First-principles data

rhombohedral F2HLi (#166), +4.5% (11-20) biaxial strain, out-of-plane dimension fixed by rSCAN -> energy relative to the unstrained cell 15.45 meV/atom, mean in-plane stress, positive in tension 6.938 GPa
tetragonal Ge2Ta2W (#127), -1.5% equibiaxial strain in (001) by PET-OMAD-S (machine-learned potential) -> energy relative to the unstrained cell 6.429 meV/atom, mean in-plane stress, positive in tension -4.247 GPa
rhombohedral Pb3SSe4Sn2 (#160), -3% equibiaxial strain in (0001) by r2SCAN -> energy relative to the unstrained cell 12.98 meV/atom, mean in-plane stress, positive in tension -2.482 GPa
monoclinic TaTiW4 (#12), ε_[010] = -1.6%, uniaxial by EAM (force field) -> energy relative to the unstrained cell 3.663 meV/atom, uniaxial stress, positive in tension -4.462 GPa
rutile vanadium(IV) oxide (#136), ε_[110] = +1.2%, uniaxial by SevenNet-l3i5 (machine-learned potential) -> energy relative to the unstrained cell 1.516 meV/atom, uniaxial stress, positive in tension 3.848 GPa
tetragonal Al3Cu2Pd (#123), -0.8% equibiaxial strain in (001) by r2SCAN (remark: doubtful) -> energy relative to the unstrained cell 0.667 meV/atom
triclinic AgAuLa2O4 (#2), under uniaxial strain of +2% in the [010] direction, other dimensions fixed by PET-MAD-S 1.6 (machine-learned potential) -> energy relative to the unstrained cell 2.576 meV/atom, uniaxial stress, positive in tension 2.263 GPa
ZrB12 (Fm-3m), -1.2% biaxial strain in the (111) plane by CHGNet 0.3.0 (machine-learned potential) -> energy relative to the unstrained cell 2.669 meV/atom, mean in-plane stress, positive in tension -4.801 GPa
trigonal Hf2PtSe10Zr2 (#156), ε_[11-20] = -1.5%, uniaxial by r2SCAN+rVV10 -> energy relative to the unstrained cell 2.194 meV/atom, uniaxial stress, positive in tension -1.867 GPa
FeCo3Au3 (Cm), -3% uniaxial strain along [100] by EAM (force field) -> energy relative to the unstrained cell 1.116 meV/atom, uniaxial stress, positive in tension -0.740 GPa
semseyite (Pb9S21Sb8), under +1.12% shear between [100] and [010] by PBEsol -> energy relative to the unstrained cell 0.246 meV/atom, shear stress 0.284 GPa
hexagonal GeRhSc (#189), ε_[11-20] = -0.8%, uniaxial by SevenNet-l3i5 (machine-learned potential) -> energy relative to the unstrained cell 0.384 meV/atom, uniaxial stress, positive in tension -0.921 GPa
Ge4Si5C3 (P3m1), +1.6% biaxial strain in the (0001) plane by MACE-MPA-0 (machine-learned potential) -> energy relative to the unstrained cell 3.450 meV/atom, mean in-plane stress, positive in tension 2.174 GPa
rock-salt SnTe (Fm-3m), +1.5% uniaxial strain along [111] by LDA -> energy relative to the unstrained cell 0.826 meV/atom, uniaxial stress, positive in tension 0.565 GPa
orthorhombic GeO8Sn3 (#47), +1% equibiaxial strain in (010) by PET-OMat-S+D3(BJ) (machine-learned potential) -> energy relative to the unstrained cell 3.388 meV/atom, mean in-plane stress, positive in tension 4.514 GPa
tetragonal Ni6SiV (#123), ε_[100] = -1.6%, uniaxial by MACE-MPA-0 (machine-learned potential) -> energy relative to the unstrained cell 1.944 meV/atom, uniaxial stress, positive in tension -3.517 GPa
hexagonal OSc2Ti (#194), +2% equibiaxial strain in (0001) by SevenNet-l3i5 (machine-learned potential) -> energy relative to the unstrained cell 6.257 meV/atom, mean in-plane stress, positive in tension 2.987 GPa
monoclinic C6N6O3 (#4), +1.5% equibiaxial strain in (001) by r2SCAN+rVV10 -> energy relative to the unstrained cell 0.254 meV/atom, mean in-plane stress, positive in tension 0.194 GPa
hexagonal AlNiPdTi (#187), +2% (10-10) biaxial strain, out-of-plane dimension fixed by PET-OMat-S (machine-learned potential) -> energy relative to the unstrained cell 11.67 meV/atom, mean in-plane stress, positive in tension 6.081 GPa
orthorhombic Fe2MnNi7Pd2 (#25), +3% equibiaxial strain in (001) by MACE-MPA-0 (machine-learned potential) -> energy relative to the unstrained cell 13.57 meV/atom, mean in-plane stress, positive in tension 5.407 GPa
Zr3Bi2Sb (Cmcm), -3% uniaxial strain along [010] by PET-MAD-S 1.6 (machine-learned potential) -> energy relative to the unstrained cell 9.106 meV/atom, uniaxial stress, positive in tension -4.178 GPa
trigonal barium titanium selenide (#156), under +1.5% shear between [0001] and [11-20] by PET-OMat-S (machine-learned potential) -> energy relative to the unstrained cell 0.452 meV/atom, shear stress 0.368 GPa
TiRuSi (Pnma), -3% biaxial strain in the (001) plane by HSE06 -> energy relative to the unstrained cell 16.79 meV/atom, mean in-plane stress, positive in tension -6.768 GPa
hexagonal tungsten silicide, ε_[0001] = -1%, uniaxial by vdW-DF3-opt1 -> energy relative to the unstrained cell 1.559 meV/atom, uniaxial stress, positive in tension -3.516 GPa
FeMn3Ni3 (R3m), +0.8% uniaxial strain along [0001] by MEAM (force field) -> energy relative to the unstrained cell 0.449 meV/atom, uniaxial stress, positive in tension 1.549 GPa
orthorhombic Ge5Pb2Sn (#25), ε_[001] = -0.75%, uniaxial by MACE-MPA-0 (machine-learned potential) -> energy relative to the unstrained cell 0.139 meV/atom, uniaxial stress, positive in tension -0.201 GPa
CuAu-type copper indium disulfide, +0.8% equibiaxial strain in (001) by rMS-RPBEl -> energy relative to the unstrained cell 0.376 meV/atom, mean in-plane stress, positive in tension 0.578 GPa
monoclinic Al2As6GaIn3 (#8), -1.2% equibiaxial strain in (001) by SevenNet-l3i5 (machine-learned potential) -> energy relative to the unstrained cell 2.165 meV/atom, mean in-plane stress, positive in tension -1.092 GPa
Y4Ir3Au (P4/mmm), +2% uniaxial strain along [100] by r2SCAN -> energy relative to the unstrained cell 2.327 meV/atom, uniaxial stress, positive in tension 1.150 GPa
NbCo2NiSi5 (P3m1), +1.5% uniaxial strain along [1-100] by GFN1-xTB (tight binding) -> energy relative to the unstrained cell 0.971 meV/atom, uniaxial stress, positive in tension 1.538 GPa
D022 niobium trialuminide, under +1.5% shear between [100] and [001] by SevenNet-0 (machine-learned potential) -> energy relative to the unstrained cell 0.279 meV/atom, shear stress 0.372 GPa
β-lead(IV) oxide (#136), +3% (001) biaxial strain, out-of-plane dimension fixed by PBEsol -> energy relative to the unstrained cell 16.78 meV/atom, mean in-plane stress, positive in tension 6.174 GPa